Calculated properties

[r²SCAN] wurtzite magnesium telluride: ε_elec from r2SCAN = 4.95